Simulation summary

Compound, Symmetry, System, Theory, Remark, E_form [eV/atom], expt.
Ta₂AuPd, Pmmm, -, PBEsol, doubtful: it includes the strain energy of another functional's geometry, -0.19, -
HgTeWO₆, P4̄2₁m, -, r2SCAN+rVV10, doubtful: it includes the strain energy of another functional's geometry, -1.50, -
ordered Sc₀.₂₅Ga₀.₅Al₀.₂₅N, P4̄2m, -, PET-OMat-S (machine-learned potential), -, -0.96, -
ZrO₂, Pbcn, -, LDA, doubtful: it includes the strain energy of another functional's geometry, -3.75, "ZrO2 (monoclinic, P21/c): formation enthalpy -1100.6 kJ/mol (298 K)"
HfSi3O8, R3m, -, PBEsol, doubtful: it includes the strain energy of another functional's geometry, -2.94, -
ordered SrSn₀.₅Ge₀.₅F₄, P4mm, -, vdW-DF, doubtful: it includes the strain energy of another functional's geometry, -3.22, -
MoSi₄C₅, P3m1, -, PW91, doubtful: it includes the strain energy of another functional's geometry, -0.06, -
HfMoCN, P6̄, -, r²SCAN, -, -0.78, -
Cd2SSe, P3m1, P3m1 order with 33% unlike pairs, PW91, doubtful: it includes the strain energy of another functional's geometry, -0.62, -
LiBaP, P6̄2m, -, PBEsol, -, -0.90, -
CaLa₄CdSe₈, I4̄, -, PET-OMat-S (machine-learned potential), -, -1.78, -
SnSi5N8, Pm, -, PET-OMat-S+D3(BJ) (machine-learned potential), -, -0.95, -
Sc₂InAl₃Cd₃O₁₂, Cm, -, LAK, doubtful: it includes the strain energy of another functional's geometry, -2.67, -
FeCo₂Se₄, C2/m, -, PBE, -, -0.27, -
ordered Mg₁.₅Cd₀.₅NiTe₃, Pm, -, PBE, -, -0.42, -
ordered AgGaSe₀.₅Te₁.₅, Fmm2, -, PW91, doubtful: it includes the strain energy of another functional's geometry, -0.11, -